Compound	Space group	Case	Functional	Remark	Result
PrBO3	Pnma	Pr vacancy	r2SCAN with HSE06 band edges	further charges may be stable	unpaired electrons outside 4f shells (charge +1) 0.00; unpaired electrons outside 4f shells (charge -2) 1; unpaired electrons outside 4f shells (charge -3) 0.00
NbO(AsO$_4$)	P4/n	Pr-on-Nb substitution	r2SCAN with HSE06 band edges	-	unpaired electrons outside 4f shells (charge +1) 1; unpaired electrons outside 4f shells (charge 0) 0.00; unpaired electrons outside 4f shells (charge -1) 1; unpaired electrons outside 4f shells (charge -2) 0.00
huntite-type HoAl$_3$(BO$_3$)$_4$	-	Zr-on-Ho substitution	r2SCAN with HSE06 band edges	-	unpaired electrons outside 4f shells (charge +1) 0.00; unpaired electrons outside 4f shells (charge 0) 1; unpaired electrons outside 4f shells (charge -1) 2; unpaired electrons outside 4f shells (charge -2) 1; unpaired electrons outside 4f shells (charge -3) 0.00
Dy$_2$O$_3$	P$\bar{3}$m1	Fe-on-Dy substitution	r2SCAN with HSE06 band edges	-	unpaired electrons outside 4f shells (charge -3) 2
CsHoCdTe$_3$	Cmcm	Mg-on-Ho substitution	r2SCAN+rVV10 with HSE06 band edges	further charges may be stable	unpaired electrons outside 4f shells (charge 0) 1; unpaired electrons outside 4f shells (charge -1) 0.00
rhombohedral LaOF	R-3m	Tb on La's site	r2SCAN with HSE06 band edges	further charges may be stable	unpaired electrons outside 4f shells (charge +1) 1; unpaired electrons outside 4f shells (charge 0) 0.00; unpaired electrons outside 4f shells (charge -1) 1
chalcopyrite-type ZnSiP$_2$	-	Tm-on-Zn substitution	r2SCAN with HSE06 band edges	-	unpaired electrons outside 4f shells (charge +1) 0.00; unpaired electrons outside 4f shells (charge 0) 1
NaPrTe2	Fd-3m	Pr vacancy	r2SCAN+rVV10 with HSE06 band edges	further charges may be stable	unpaired electrons outside 4f shells (charge +3) 0.00; unpaired electrons outside 4f shells (charge +2) 1; unpaired electrons outside 4f shells (charge +1) 0.00; unpaired electrons outside 4f shells (charge -2) 1; unpaired electrons outside 4f shells (charge -3) 0.00